[TASK on r2SCAN geometries] C-doped InAlP2 (P-4m2, 6.25% of Al sites substituted, 6.8×10²⁰ cm⁻³), ordered alloy, periodic array of neutral dopants, at the undoped r2SCAN lattice, site symmetry m, no spin-orbit coupling (remark: not checked against measurements; another form is close in energy, and other methods may prefer it): calculated mean energy of the second-lowest majority-spin impurity band in the gap (above the valence band edge) = 2.20 eV, calculated bottom of the second-lowest majority-spin impurity band in the gap (above the valence band edge) = 2.06 eV, calculated top of the second-lowest majority-spin impurity band in the gap (above the valence band edge) = 2.31 eV, filling of the second-lowest majority-spin impurity band in the gap = 0.0 %, share on C of the second-lowest majority-spin impurity band in the gap = 16 %, share on C's neighbors of the second-lowest majority-spin impurity band in the gap = 33 %